Calculated properties

HSE06-D3(BJ)//r²SCAN+rVV10 run on amorphous HfO2 with 6.7 OH per nm², reaction WCl5 → WCl4* + Cl*, 1.19 nm² cell (remark: r2SCAN+rVV10 missed its lab check on barriers; a higher saddle may lie on the way; one patch of a glass that a learned potential made; other bonds change too) finished: transition-state energy (relative to the separated reactants) = -2.98 eV
r²SCAN ΔSCF run on amorphous In-Ga oxide (In:Ga = 1:5), Ga atom (neighbours O at 1.89, 1.92, 2.01 and 2.08 Å; H at 1.53 Å; nearest metal Ga at 2.77 Å; 1.53 Å from the defect) at an O vacancy holding two H (charge 0; as two H on metals; the missing O was bonded to 3 Ga; nearest metals Ga at 2.0 Å, Ga at 2.0 Å, Ga at 2.5 Å, Ga at 3.2 Å and Ga at 3.6 Å) (remark: not checked against measurements; a learned potential made the glass) finished: core-level Ga 2p binding-energy shift (relative to its element's mean in the defect-free film) = -0.63 eV
rev-vdW-DF2//PBE0-D3(BJ) run on gas-phase reaction WF3 → WF2 + F (remark: spin-orbit coupling is treated only roughly; a ground state's spin is unsure) finished: reaction enthalpy at 298 K = 554.5 kJ/mol
transition-state theory on HSE06-D3(BJ)//r²SCAN+rVV10 with a ωB97M-V cluster correction run on otherwise Br-terminated Si(001)-(2×1), reaction GeH4(g) → GeH3* + H* (dissociative adsorption) at the two atoms of one dimer (bare Si and bare Si), 2.36 nm² surface cell (remark: r2SCAN+rVV10 missed its lab check on barriers) finished: log10 of the rate of crossing the barrier in s⁻¹ (from the gas at 1 Torr, per free site, 400 °C) = 4.5, log10 of the rate of crossing the barrier in s⁻¹ (from the gas at 1 Torr, per free site, 600 °C) = 4.1, log10 of the rate of crossing the barrier in s⁻¹ (from the gas at 1 Torr, per free site, 800 °C) = 3.9, log10 of the rate of crossing the barrier in s⁻¹ (from the gas at 1 Torr, per free site, 1000 °C) = 3.8, log10 of the rate constant of crossing the barrier in s⁻¹ (from the adsorbed state, 400 °C) = 9.8, log10 of the rate constant of crossing the barrier in s⁻¹ (from the adsorbed state, 600 °C) = 10.4
r²SCAN run on wurtzite Al0.83Sc0.17N with Gd on 16.7% of the cation sites, stress-free, one quasi-random Al32Sc8Gd8N48 cell, uniform polarization reversal through the layered hexagonal structure (remark: not checked against measurements) finished: switching barrier = 183.8 meV per formula unit, energy of the reversed state relative to the start, with the dopants left in place = -13.2 meV per formula unit
LAK + Boltzmann transport with a constant mean free path run on Ir3Si [I4/mcm], r2SCAN structure (remark: the same calculation in r2SCAN missed its lab check; the mean Hall coefficient's sign depends on the scattering that is assumed) finished: ordinary weak-field Hall coefficient at 295 K (negative if electron-like) (field along a) = 1.74 ×10⁻¹⁰ m³/C, ordinary weak-field Hall coefficient at 295 K (negative if electron-like) (field along c) = 3.75 ×10⁻¹⁰ m³/C, ordinary weak-field Hall coefficient at 295 K (negative if electron-like) (averaged over directions) = 2.41 ×10⁻¹⁰ m³/C
PBE0-D3(BJ) on r²SCAN+rVV10 geometries run on amorphous phase of Si3N4, reaction Si-N + H2S → Si-SH + H-N of one molecule with one Si-N bond, one representative site, d(Si–N) = 1.65 Å, ∠Si–N–Si = 129°, attacked Si bound to 4 N, leaving N to 2 Si (remark: a learned potential made the glass; the attacked bond doesn't fully break) finished: computed gap of the cell at Γ (in the product) = 4.94 eV
HSE06 ΔSCF on r²SCAN geometries run on amorphous indium gallium zinc oxide with an atomic ratio of In:Ga:Zn = 5:1:3, In atom (neighbours O at 2.10, 2.10, 2.13, 2.22 and 2.23 Å; H at 2.02 Å; nearest metal Zn at 3.26 Å; 2.02 Å from the defect) at interstitial H (charge -1; as H on metal; nearest metals In at 2.0 Å, In at 2.0 Å, Zn at 2.4 Å, Zn at 2.8 Å and In at 3.6 Å) (remark: not checked against measurements; a learned potential made the glass; usually not the lowest form at this charge; without the cell's charged background, about 0.2 eV higher per unit of positive charge) finished: core-level In 3d binding-energy shift (relative to its element's mean in the defect-free film) = -0.40 eV